Xe–Cs pair (neutral atoms, isolated), lowest electronic state found, unrestricted calculation by scalar-relativistic PBE0 (remark: unlike r2SCAN's) => number of spin-up minus spin-down electrons with the atoms 0.8 Å apart 7, number of spin-up minus spin-down electrons with the atoms 1.1 Å apart 1
individual Rh atom on the (211) surface of W by transition-state theory on RPBE with PBEsol's prefactor (remark: the same calculation in r2SCAN+rVV10 missed its lab check on barriers; the prefactor is assumed, and may be tenfold off) => surface exchange rate per path for the adatom at 25 °C 6.9e-20 s⁻¹, surface exchange rate per path for the adatom at 100 °C 1.4e-13 s⁻¹, surface exchange rate per path for the adatom at 250 °C 2.3e-06 s⁻¹, surface exchange rate per path for the adatom at 400 °C 0.023 s⁻¹
gas-phase ion-pair formation e⁻ + BCl(OMe) → B(OMe)⁺ + Cl⁻ + e⁻ by PBE0-D3(BJ)//ωB97X-D3(BJ) (remark: not checked against measurements) => 0 K thermochemical threshold energy 8.71 eV
x = 1.5 composition of a-SiOₓ modeled by Si44O66, one H2O molecule, guest stationary in the most stable position of one cell, its centre 2.77 Å from the nearest atom of the empty glass, nearest guest–host pair H–O at 1.92 Å by r²SCAN+rVV10 (remark: the glass is a bond-switching model) => q_Bader(molecule) 0.00 e, bond length (maximum over the molecule's bonds) 0.971 angstrom, maximum displacement d_max of any glass atom 0.05 angstrom, strain energy of the glass network 0.04 eV
splitting of chemisorbed CH2OH into adsorbed CHOH and a hydrogen adatom on Si-terminated NiSi2(111) by rev-vdW-DF2 => C-H bond length in the transition state (breaking bond) 1.91 angstrom, magnitude of the imaginary frequency at the transition state in the rigid-slab approximation 720 cm^-1, transition-state net Bader charge of the adsorbate -0.91 e, ΔZPE‡ (forward) -0.17 eV
the reaction C2H2* → 2 CH* on Rh(111) precovered with 3.0 CHC per nm², 1.01 nm² cell by r²SCAN+rVV10//rev-vdW-DF2 (remark: the same calculation in rev-vdW-DF2 missed its lab check on clean surfaces' barriers; the slab's lower magnetic state isn't used; the clean surface's value is doubtful) => transition-state destabilization relative to the clean surface, both energies referenced to the gas (positive = less stable) 0.43 eV
gaseous Fe(dmp)2, dmp: 3-dimethylaminopropyl by PBE0-D3(BJ) (remark: a ground state's spin is unsure) => magnitude of the dipole moment 3.09 D, energy of the highest-lying occupied molecular orbital -4.84 eV, computed E_gap (HOMO-LUMO) 4.52 eV, ZPE 876.4 kJ mol⁻¹, standard molar entropy at 298 K 545 J/(mol K), harmonic wavenumber of the most intense infrared absorption 2989 cm^-1
MoCl5 adsorbed on bare α-quartz SiO2(0001), closed by siloxane bridges, coverage 0.70 per nm², intact by RPBE-D3//r²SCAN+rVV10 (remark: not checked against measurements) => electronic adsorption energy ΔE_ads, exothermic negative -0.46 eV